Calculated properties

Q: What does Stillinger-Weber (force field) give for monoclinic Zn2SSe (space group #8) (+0.5% (100) biaxial strain)?
A: The volume is 22 Å³/atom.

Q: What does MACE-MPA-0 (machine-learned potential) give for trigonal Cd3S2Se (space group #156) (+1% uniaxial strain parallel to [0001])?
A: The volume is 28 Å³/atom.